First-principles data

L12 TmPt₃; r2SCAN; plasma frequency: 4.98 eV; rms Fermi velocity: 4.56 ×10⁵ m/s; resistivity times mean free path: 10.5 ×10⁻¹⁶ Ω m²
Ag₂ZnSn in P4/mmm; r2SCAN; plasma frequency: 8.38 eV; rms Fermi velocity: 13.0 ×10⁵ m/s; resistivity times mean free path: 9.39 ×10⁻¹⁶ Ω m²; lowest plasma frequency: 8.18 eV; highest plasma frequency: 8.47 eV; resistivity times mean free path along best axis: 9.13 ×10⁻¹⁶ Ω m²
PdPt₅Sn₂ in Pbam; r2SCAN; plasma frequency: 2.12 eV; rms Fermi velocity: 3.12 ×10⁵ m/s; resistivity times mean free path: 37.5 ×10⁻¹⁶ Ω m²; lowest plasma frequency: 1.96 eV; highest plasma frequency: 2.39 eV; resistivity times mean free path along best axis: 27.2 ×10⁻¹⁶ Ω m²
Rh4AuIn5 in P4/mmm; r2SCAN; plasma frequency: 4.82 eV; rms Fermi velocity: 6.61 ×10⁵ m/s; resistivity times mean free path: 15.4 ×10⁻¹⁶ Ω m²; lowest plasma frequency: 4.66 eV; highest plasma frequency: 5.14 eV; resistivity times mean free path along best axis: 12.9 ×10⁻¹⁶ Ω m²
RhGe₂ in I4/mcm; r2SCAN; plasma frequency: 5.44 eV; rms Fermi velocity: 7.22 ×10⁵ m/s; resistivity times mean free path: 12.9 ×10⁻¹⁶ Ω m²; lowest plasma frequency: 4.92 eV; highest plasma frequency: 5.69 eV; resistivity times mean free path along best axis: 11.9 ×10⁻¹⁶ Ω m²
V4GaAl in P4/mmm; r2SCAN; plasma frequency: 3.16 eV; rms Fermi velocity: 2.25 ×10⁵ m/s; resistivity times mean free path: 11.5 ×10⁻¹⁶ Ω m²; lowest plasma frequency: 1.13 eV; highest plasma frequency: 3.79 eV; resistivity times mean free path along best axis: 8.06 ×10⁻¹⁶ Ω m²
ordered CaPdGa₀.₅Al₀.₅ in Ibam; r2SCAN; plasma frequency: 4.98 eV; rms Fermi velocity: 6.37 ×10⁵ m/s; resistivity times mean free path: 13.5 ×10⁻¹⁶ Ω m²; lowest plasma frequency: 2.58 eV; highest plasma frequency: 5.83 eV; resistivity times mean free path along best axis: 10.0 ×10⁻¹⁶ Ω m²
Co₂PdPtSi₂ in P4mm; r2SCAN; plasma frequency: 3.95 eV; rms Fermi velocity: 3.43 ×10⁵ m/s; resistivity times mean free path: 11.8 ×10⁻¹⁶ Ω m²; lowest plasma frequency: 3.72 eV; highest plasma frequency: 4.05 eV; resistivity times mean free path along best axis: 10.8 ×10⁻¹⁶ Ω m²
In2SnSb3 in Cc; r2SCAN+rVV10; plasma frequency: 1.83 eV; rms Fermi velocity: 3.65 ×10⁵ m/s; resistivity times mean free path: 57.1 ×10⁻¹⁶ Ω m²; lowest plasma frequency: 1.38 eV; highest plasma frequency: 2.18 eV; resistivity times mean free path along best axis: 42.4 ×10⁻¹⁶ Ω m²
UAu2In in Fm-3m; r2SCAN; plasma frequency: 3.98 eV; rms Fermi velocity: 4.82 ×10⁵ m/s; resistivity times mean free path: 15.8 ×10⁻¹⁶ Ω m²
La₂RhPdZn in P2₁/m; r2SCAN; plasma frequency: 2.72 eV; rms Fermi velocity: 3.24 ×10⁵ m/s; resistivity times mean free path: 23.6 ×10⁻¹⁶ Ω m²; lowest plasma frequency: 2.28 eV; highest plasma frequency: 3.10 eV; resistivity times mean free path along best axis: 18.9 ×10⁻¹⁶ Ω m²
VCo₂Cu in Fm-3m; r2SCAN; plasma frequency: 3.41 eV; rms Fermi velocity: 2.92 ×10⁵ m/s; resistivity times mean free path: 14.1 ×10⁻¹⁶ Ω m²
NiPtTe₂ in P3m1; r2SCAN+rVV10; plasma frequency: 4.78 eV; rms Fermi velocity: 5.76 ×10⁵ m/s; resistivity times mean free path: 12.8 ×10⁻¹⁶ Ω m²; lowest plasma frequency: 3.28 eV; highest plasma frequency: 5.37 eV; resistivity times mean free path along best axis: 10.4 ×10⁻¹⁶ Ω m²
Ca₃Ta₃MoN₈ in R-3m; r2SCAN; plasma frequency: 1.97 eV; rms Fermi velocity: 2.84 ×10⁵ m/s; resistivity times mean free path: 39.4 ×10⁻¹⁶ Ω m²; lowest plasma frequency: 1.56 eV; highest plasma frequency: 2.15 eV; resistivity times mean free path along best axis: 33.0 ×10⁻¹⁶ Ω m²
Ba4InBi in C2/c; r2SCAN; plasma frequency: 1.56 eV; rms Fermi velocity: 3.47 ×10⁵ m/s; resistivity times mean free path: 78.9 ×10⁻¹⁶ Ω m²; lowest plasma frequency: 1.09 eV; highest plasma frequency: 2.22 eV; resistivity times mean free path along best axis: 44.5 ×10⁻¹⁶ Ω m²
Sr₂RhAs in P2₁/m; r2SCAN+rVV10; plasma frequency: 0.86 eV; rms Fermi velocity: 2.72 ×10⁵ m/s; resistivity times mean free path: 195 ×10⁻¹⁶ Ω m²; lowest plasma frequency: 0.39 eV; highest plasma frequency: 1.32 eV; resistivity times mean free path along best axis: 91.8 ×10⁻¹⁶ Ω m²